First-principles data

Crystal & Case & Theory & Remark & net charge on the attacked Zr by Bader partitioning [e] & q_Bader(leaving O) [e] & QTAIM charge of the molecule's O atom [e] & Atoms-in-molecules (AIM) net charge of the transferred hydrogen [e] \\
\hline
vitreous ZrO₂ & reaction Zr-O + H2O → Zr-OH + H-O of one molecule with one Zr-O bond, pre-reaction complex at one 1.99 Å bond chosen for a low-energy transition state, attacked Zr bonded to 6 O, leaving O bonded to 2 Zr, Zr–O–Zr angle 119° & r²SCAN+rVV10 & a learned potential made the glass; other bonds change too & 2.63 & -1.25 & -1.36 & 0.66 \\